DFT results

[r2SCAN+rVV10] substrate-free Hf0.5Zr0.5O2 film 5 cation layers thick, cut parallel to the (-111) plane of the monoclinic P21/c crystal, Hf and Zr in alternate planes, with 1 × (O replaced by 2 F) on each face per 44 Å² cell (remark: not checked against measurements): ECN of cation layer 1 from the higher-vacuum-level face = 6.2, ECN of cation layer 2 from the higher-vacuum-level face = 6.8, ECN of cation layer 3 from the higher-vacuum-level face = 6.7, ECN of cation layer 4 from the higher-vacuum-level face = 6.8, ECN of cation layer 5 from the higher-vacuum-level face = 6.3
[r2SCAN+rVV10] slab model of the orthorhombic Pca21 HfO2 (101) surface (free-standing, 8 cation layers), polar axis c, with 3 HF taken up on each face per 36 Å² cell (remark: not checked against measurements; it may have no barrier to the lower form; only metastable): ECoN in cation layer 1 (numbered from the positive face of the polarization) = 6.2, ECoN in cation layer 2 (numbered from the positive face of the polarization) = 6.8, ECoN in cation layer 3 (numbered from the positive face of the polarization) = 6.7, ECoN in cation layer 4 (numbered from the positive face of the polarization) = 6.6, ECoN in cation layer 5 (numbered from the positive face of the polarization) = 6.5, ECoN in cation layer 6 (numbered from the positive face of the polarization) = 6.1
[r2SCAN+rVV10] free-standing (111) slab of cubic (Fm-3m) ZrO2 with 8 cation layers, bare, held to its symmetry (remark: not checked against measurements; keeps its phase only while its symmetry is held): layer-resolved ECoN averaged over both slab faces, cation layer 1 from the surface = 7.0, layer-resolved ECoN averaged over both slab faces, cation layer 2 from the surface = 8.0, layer-resolved ECoN averaged over both slab faces, cation layer 3 from the surface = 8.0, layer-resolved ECoN averaged over both slab faces, cation layer 4 from the surface = 8.0